Computed values

r2SCAN+rVV10 run on (0001) surface of β-Si3N4 with NH2 and NH coverages of 6.0 and 6.0 nm⁻², C atom (in a molecule with no bond to the surface; bonded to 2 O and C) of intact adsorbed tBuCOOH, coverage 0.67 per nm² finished: smallest bond length d(C–O) = 1.22 Å, C-O bond length (max) = 1.32 Å, bond length d(C-C) = 1.53 Å, vertical position with respect to the top non-H surface atom prior to adsorption = 2.5 Å
r2SCAN+rVV10 run on one Au adatom on strained Cu(110) (ε_xx = ε_yy = +1.5%) finished: nearest Cu neighbor distance in the transition-state geometry of the most favorable hop = 2.44 Å, transition-state height above the clean surface's topmost atom, for the lowest-barrier hop = 1.30 Å, q_Bader at the saddle point of the easiest hop = -0.40 e, Hirshfeld spin moment (absolute value) of the diffusing adatom at the top of the lowest hopping barrier = 0.00 Bohr magnetons
HSE06 on r2SCAN geometries run on non-crystalline In–Ga–Zn oxide with [In]:[Ga]:[Zn] = 2:1:3, In atom (bonded to 6 O; to 5 O without the defect; 3.15 Å from the defect) at interstitial H (charge -1; as H on metal; nearest metals Ga at 1.6 Å, Zn at 1.9 Å, Zn at 3.1 Å, In at 3.2 Å and In at 3.3 Å) (remark: such values missed their lab check, which had only other elements; a learned potential made the glass; usually not the lowest form at this charge; includes a lasting rearrangement of the glass) finished: ¹¹⁵In NQCC (C_Q) = -439 MHz
PBE0-D3(BJ)/SMD//B3LYP-D4 run on Ge–O bond cleavage in GeCl(OH)2-OGeH3 (a cluster model of GeO2) by HF together with H3O⁺ in aqueous solution, 3 further explicit waters, etchant at 1 mol/L, its parts already together, associative path (remark: this method missed its lab check) finished: ΔG(separated reactants → reactant complex) at 25 °C = 16.6 kJ mol⁻¹